Simulation summary

formula; symmetry; system; functional; remark; result
diamond cubic Si; -; Fe–In defect pair (Fe_{i}–In_{Si}), overall spin moment 4 μB when the defect charge is +1, 3 μB when it is 0; HSE; such energies were too low in their lab check; "vertical emission energy if radiative (electron capture at charge +1) 0.90 eV; vertical photoionization energy (electron release from charge 0) 1.05 eV; vertical emission energy if radiative (hole capture at charge 0) 0.09 eV; vertical photoionization energy (hole release from charge +1) 0.24 eV"
SiClI2(ads) → SiI2(ads) + Cl(ads) on HfSi(210) (Si termination, b < c < a setting); -; -; optB88-vdW//rev-vdW-DF2; not checked against measurements; reaction energy (each species adsorbed separately) -0.47 eV
a-In–Ga–Zn–O with cation ratio In:Ga:Zn = 5:1:3; -; "O atom (bonded to 3 In; 3.19 Å from the defect) at an O vacancy holding two H (charge 0; as two H on metals; the missing O was bonded to 2 In, 1 Ga and 1 Zn; nearest metals Zn at 2.1 Å, Ga at 2.1 Å, In at 2.2 Å, In at 2.3 Å and In at 3.4 Å)"; LAK on r2SCAN geometries; "such values missed their lab check; a learned potential made the glass"; quadrupole coupling C_Q of ¹⁷O 4.82 MHz
(V_O + H) near the interface of β-Ga2O3(-201) with overlying amorphous Al2O3; -; 3.3 Å on the β-Ga2O3 side of interface 1; HSE; "one site in one model; not checked against measurements"; binding energy (positive if bound) relative to interstitial H 4.3 Å into the β-Ga2O3 (Fermi level at the CBM of β-Ga2O3) 1.11 eV
CdTe; F-43m, No. 216; compression ∥ [100], all other σij = 0; r²SCAN; past the first instability in r2SCAN; volume change (at 30% compressive strain) -10.9 %
a-In–Ga–Zn–O with cation ratio In:Ga:Zn = 10:1:1; -; "O atom (bonded to 3 In and 1 Ga; to 4 In without the defect; 2.27 Å from the defect) at an O vacancy holding two H (charge 0; as two H on metals; the missing O was bonded to 2 Ga and 1 Zn; nearest metals Ga at 1.6 Å, Ga at 2.1 Å, Zn at 2.1 Å, Ga at 3.2 Å and In at 3.5 Å)"; r²SCAN; "not checked against measurements; a learned potential made the glass; includes a lasting rearrangement of the glass; with the core hole its sign may differ"; "initial-state O 1s binding-energy shift (relative to its element's mean in the defect-free film) -0.10 eV; initial-state O 1s binding-energy shift (relative to the same atom without the defect) 0.14 eV"
C11b MoSi2 with W substituted on Mo sites at the (114)[1-10] symmetric tilt grain boundary; -; areal solute density 1/0.81 nm⁻²; r²SCAN; "not checked against measurements; the host has moments that may be an artifact; the fracture surfaces are metastable"; "Rice-Wang change in the work of separation per solute atom (negative if embrittling) (solute at its most stable site on either fracture surface) 0.03 eV; change in the work of separation per area (solute at its most stable site on either fracture surface) 0.01 J/m²; free-surface segregation energy from a substitutional site in bulk MoSi2 (negative if bound) (solute at its most stable site on either fracture surface) 0.05 eV"
bare Ir(111); -; loss peak (mostly the wag of CH2 bonded to C and Ir) in the infrared difference spectrum (after less before, reacting groups only, field normal to the surface, 20 cm-1 line width) of the step Et* + H* → C2H6 (earlier: C2H6 dissociates at a bond to H), 1.0 nm² cell; r2SCAN+rVV10; "not checked against measurements; the product may have lower forms"; infrared intensity lost (per cell, as that of one line of the same height) 7.2 km/mol
amorphous InGaZnO4; -; "In atom (neighbours O at 2.09, 2.15, 2.17, 2.17 and 2.20 Å; nearest metal Ga at 2.93 Å; 2.76 Å from the defect) at an O vacancy with one H 2.5 Å away (charge 0; as H on metal; the missing O was bonded to 2 In and 2 Zn; the metals nearest to the vacant site are In at 2.3 Å, Zn at 2.4 Å, Zn at 2.4 Å, In at 2.8 Å and Zn at 2.9 Å)"; LAK on r2SCAN geometries; "not checked against measurements; a learned potential made the glass; it may ionize in a larger cell; the isotropic part lacks core polarization; this form is never the stable one in HSE06"; "isotropic ¹¹⁵In hyperfine coupling 202 MHz; principal ¹¹⁵In hyperfine value (smallest in size) 199 MHz; principal ¹¹⁵In hyperfine value (middle in size) 200 MHz; principal ¹¹⁵In hyperfine value (largest in size) 208 MHz"
the reaction Ru(MeCp)2* → Ru(cyclo[C(CH2)CHCHCHCH])(MeCp)* + H* on Ru(0001) precovered with 7.5 CO per nm²; -; 1.59 nm² cell; optB88-vdW//rev-vdW-DF2; the same calculation in rev-vdW-DF2 missed its lab check on clean surfaces' barriers; "activation barrier from the adsorbed reactant 0.45 eV; energy of the transition state less that on the clean surface, both relative to the gas -0.38 eV"
reconstructed clean β-Si3N4(0001); -; one impact of a neutral 25 eV N atom, normal impact, in-plane distance from the aim point 1.78 Å for N (depth 0.8 Å) and 0.46 Å for Si (depth 1.9 Å), sample at 0 K, depths referenced to the topmost host atom, negative outward; r2SCAN molecular dynamics; one trajectory, not a mean; "depth of the projectile (at 0.5 fs) -1.71 Å; depth of the projectile (at 3.9 fs) -1.08 Å; depth of the projectile (at 7.3 fs) -0.45 Å; depth of the projectile (at 10.7 fs) 0.17 Å; depth of the projectile (at 14.8 fs) 0.82 Å; depth of the projectile (at 15.3 fs) 0.87 Å"
Zn monomer on Al(100); -; -; r2SCAN+rVV10; this method missed its lab check on barriers; "hopping diffusion barrier in the easiest direction 0.776 eV; barrier for exchange with a surface atom 0.416 eV"
tetragonal GeO2; -; substitutional Fe on the Ge site (FeGe), total spin moment of 2 μB in the 0 charge state and 3 μB in the -1 charge state, with a metastable structure in the -1 charge state; r2SCAN + one-dimensional multiphonon theory with HSE06 coupling; "a lower electronic state was found; other routes probably dominate; such values missed their lab check badly, and real capture can be far faster"; direct multiphonon capture cross-section at 300 K (hole capture at charge -1) 5.1e-21 cm²
tetragonal perovskite BaTiO3; -; substitutional Au on the Ba site (AuBa), using elemental reference phases for the atomic chemical potentials; HSE; "the perfect host is probably unstable at 0 K; not checked against measurements"; "formation energy with Fermi level in mid gap 7.93 eV; most stable charge with Fermi level in mid gap 1 e; formation energy with Fermi level at valence band top (charge +1) 6.25 eV; formation energy with Fermi level at valence band top (charge -1) 10.09 eV"
4H-SiC; -; Rh interstitial (Rh_{i}), 4H stacking, Q = +2 e, electron spin 1/2, symmetry ≈ Cs; DD-PBE0 on HSE06 geometries; -; "net spin on all the C atoms 0.30 electrons; net spin on all the Rh atoms 0.50 electrons; net spin on all the Si atoms 0.20 electrons"
2H-phase WS2 (P63/mmc) with 4.17% Tc-for-W substitution (dopant concentration 7.7×10²⁰ cm⁻³); -; bulk, supercell with neutral dopants, fixed undoped r2SCAN+rVV10 lattice, Wyckoff site symmetry mm2, spin-orbit coupling omitted; LAK on r2SCAN+rVV10 geometries; "not checked against measurements; another form is close in energy, and other methods may prefer it"; energy of the conduction valley at 0.25 of the way from K to H relative to the band edge (undoped host) 0.164 eV
a single Zn adatom at an A step (with a square microfacet) of Pd(111); -; -; transition-state theory on r2SCAN+rVV10 with PBEsol's prefactor; "this method missed its lab check on barriers; the slab's magnetism may be an artefact; the prefactor is assumed, and may be tenfold off"; "rate per path of descending the step by exchange (25 °C) 2.4e+06 s⁻¹; rate per path of descending the step by exchange (100 °C) 3.7e+07 s⁻¹; rate per path of descending the step by exchange (250 °C) 8.7e+08 s⁻¹; rate per path of descending the step by exchange (400 °C) 5e+09 s⁻¹"
one rhenium atom on an unsupported 1H-WS2 monolayer with two neighbouring columns of sulfur removed; -; adsorbed state, relaxed; r2SCAN+rVV10; -; "Bader charge of Re -0.06 e; Hirshfeld moment of Re 0.80 μB; net spin moment 1 μB; shortest Re-W distance 2.35 Å; shortest Re-S distance 2.39 Å"
wurtzite GaN; -; Ge–Cd defect pair (GeGa–CdGa), charge +1, spin 1/2, about C1 symmetry, nucleus: Ga with 4 N at 1.92 to 1.97 Å, 1.94 Å from the atom with the most spin; DD-PBE0 on HSE06 geometries; -; "quadrupole coupling eQVzz/h of ⁶⁹Ga -13.7 MHz; net spin on the atom (in its Voronoi cell) -0.004 electrons"
AlN; P63mc; Cr on Al's site at the threading edge (a-type) dislocation, Burgers vector 1/3⟨11-20⟩, line along [0001], glide plane (1-100), core structure: 4 ring, one defect per 10.0 Å of line; r²SCAN; "this method missed its lab check in Si; the clean core has a lower form, which was corrected for"; "binding energy to the dislocation (positive if they attract, Fermi level 0.56 eV above the valence band) 0.77 eV; binding energy to the dislocation (positive if they attract, Fermi level 3.09 eV above the valence band) 2.38 eV"
NbB2; P6/mmm, No. 191; one H atom captured by the Nb monovacancy, H in 1-fold B coordination; r²SCAN; the real crystal is probably full of vacancies, unlike this ideal one; "Bader charge of H -0.34 e; Bader volume of H 4.0 Å³"
SiH2I2/CO-covered δ-Ni2Si(100) (b < a < c, Ni-terminated, 5.7 CO/nm²); -; surface cell area 1.05 nm²; r2SCAN+rVV10//rev-vdW-DF2; "the same calculation in rev-vdW-DF2 missed its lab check on clean surfaces; the layer rearranges into a higher form than its reference, and a lower one may exist; it may split as it lands"; adsorption energy (negative if bound) -1.92 eV
amorphous In-Zn oxide (In:Zn = 1:1); -; O atom (neighbours Zn at 1.98 Å (which has 4 O), Zn at 2.00 Å (4 O), In at 2.10 Å (4 O), In at 2.39 Å (6 O)), defect-free, quenched sample 6, 1 eV broadening, energy scale calibrated to ZnO's measured peak; r2SCAN with half a core hole; "not checked against measurements; a learned potential made the glass"; "peak cross-section of the O K-edge absorption (1st of 2 peaks) 1.20 Mb; peak cross-section of the O K-edge absorption (2nd of 2 peaks) 0.55 Mb"
bilayer of H-WSeTe (Se-W-Te from the bottom) in AbA AbA stacking; -; stacking order: bottom → top, anions: uppercase; DFT-LDA; not checked against measurements; "energy relative to AbA BcB stacking 82.75 meV per unit cell; interlayer spacing between the facing atomic planes 3.968 Å; electrostatic potential step (vacuum above minus below) 1256.6 mV"
Ge(110), with one H on each top Ge atom; -; etch step (*Ge)(*GeH)2Ge• + FNO(g) → (*Ge)(*GeH)2GeF + NO(g) (the dangling bond taking F from FNO), 1.36 nm² cell; HSE06-D3(BJ)//r2SCAN+rVV10 with a ωB97M-V cluster correction; not checked against measurements; "reaction energy (from the separated reactants to the separated products) -2.24 eV; reaction energy (from the separated reactants to the adsorbed products, before desorption) -2.36 eV; desorption energy of the gaseous product 0.12 eV"
an extra Co atom in amorphous La2Hf2O7; -; charge +1, mean over cells' lowest sites; r²SCAN; "this method missed its lab check; a learned potential made the glass"; distance from Co to its nearest atom 1.91 Å
NiSi2; Fm-3m, No. 225; substitutional K on the Si site (KSi), Δμi ≤ 0 and vacancy E_f ≥ 0 as the only bounds on the rich limits, no limits from other compounds; r²SCAN; not checked against measurements; "solution energy (Ni-rich, K from bulk K) 4.26 eV; solution energy (Si-rich, K from bulk K) 4.43 eV"
first intermediate in the aqueous cleavage of the Ge-N bond of GeF3-NH2 (a cluster model of the oxidised surface of a nitride of Ge) by F⁻; -; "3 further explicit waters, etchant at 1 mol/L, associative path; at this point: adduct"; ωB97M-V/SMD//B3LYP-D4; -; "Ge-N Wiberg bond order (bond to the leaving group) 0.89; intrinsic atomic orbital charge on the central Ge 1.82 e; intrinsic atomic orbital charge on the leaving N -0.99 e; Ge-O Wiberg bond order (new bond) 0.50"
formation of Hf(SiHClF)F3 from HfF4 and SiHCl via gas-phase insertion; -; -; transition-state theory with Eckart tunneling on ωB97M-V//ωB97X-D3(BJ); "this method missed its lab check on rates; in ωB97M-V at 300 °C it's limited by collisions, so only an upper bound; overstated, as the saddle lies below the reactants; may be far slower at low pressure"; "log10 of the reaction probability per collision (100 °C, high-pressure limit) 0.0; log10 of the reaction probability per collision (200 °C, high-pressure limit) 0.0; log10 of the reaction probability per collision (300 °C, high-pressure limit) 0.0; log10 of the reaction probability per collision (400 °C, high-pressure limit) -0.1"
theta-Al2O3; C2/m, No. 12; Cr interstitial migration, path: the lowest for long-range travel along one line, charge 0; r²SCAN; not checked against measurements; migration barrier 0.09 eV
monoclinic Ga2O3; -; S–Mg defect pair (SO–MgGa), q = +3, sites: O (3 Ga at 1.84–1.94 Å) and Ga (6 O at 1.94–2.07 Å); r²SCAN; such values missed their lab check, which had only other elements; "initial-state Ga 2p binding-energy shift from the perfect crystal (one atom 2.8 Å from the defect's centre) 1.26 eV; initial-state Ga 2p binding-energy shift from the perfect crystal (one atom 2.9 Å from the defect's centre) 1.66 eV; initial-state Ga 2p binding-energy shift from the perfect crystal (one atom 3.1 Å from the defect's centre) 1.40 eV; initial-state Ga 2p binding-energy shift from the perfect crystal (one atom 3.3 Å from the defect's centre) 1.42 eV; initial-state Ga 2p binding-energy shift from the perfect crystal (one atom 4.1 Å from the defect's centre) 1.30 eV; initial-state Ga 2p binding-energy shift from the perfect crystal (one atom 4.6 Å from the defect's centre) 1.33 eV"
ordered Hf0.5Zr0.5O2; Pc, No. 7; H–Ga defect pair (H_{i}–Ga_{Hf}), polar orthorhombic phase, Hf and Zr in alternate (001) planes, charge +1, spin 1/2, about C1 symmetry, nucleus: O with 2 Hf at 2.05 to 2.12 Å and 1 Zr at 2.16 Å, 4.86 Å from the atom with the most spin; r2SCAN on HSE06 geometries; a lower, rearranged state exists; "quadrupole coupling eQVzz/h of ¹⁷O 0.92 MHz; net spin on the atom (in its Voronoi cell) 0.033 electrons"